With HSE06, we obtain for a Pt interstitial (Pt_i) in α-quartz SiO2 [P3221, No. 154] (charge -1, spin 1/2, about C1 symmetry, nucleus: Pt with 1 Si at 2.20 Å and 2 O at 2.34 to 2.35 Å, part of the defect and with the most spin) (remark: transition-metal guests' couplings missed their lab check; this charge is never the stable one; much of the isotropic part may be the PAW potential's error; the orbital term is left out, and may be large) a smallest-magnitude principal value of the ¹⁹⁵Pt hyperfine tensor of 14560 MHz, an intermediate-magnitude principal value of the ¹⁹⁵Pt hyperfine tensor of 14679 MHz, a largest-magnitude principal ¹⁹⁵Pt HFCC of 14904 MHz and a core-polarization part of the isotropic ¹⁹⁵Pt hyperfine coupling of -426 MHz.